* TiVO4 in I-4m2, -1.2% uniaxial strain along [001]: DFT-PBE net magnetic moment μ 0.16 μB per atom
* MgCoVO4 in Pnma: DFT-r2SCAN net magnetic moment μ 0.00 μB per atom
* KPrH2 in P-3m1, at 1.5 GPa: rev-vdW-DF2+U net magnetic moment μ 0.51 μB per atom
* MnFe2Ni9 in P4/mmm: DFT-r2SCAN net magnetic moment μ 1.33 μB per atom
* Li5VO4 in Pmn2_1: PBE+U net magnetic moment μ 0.00 μB per atom
* VSn2S6 in P-3m1: r²SCAN+D3(BJ) net magnetic moment μ 0.11 μB per atom
* CuCoPtNi in Pmmm: DFT-PBEsol net magnetic moment μ 0.67 μB per atom
* VNb2CN2 in P-3m1: DFT-PBE net magnetic moment μ 0.10 μB per atom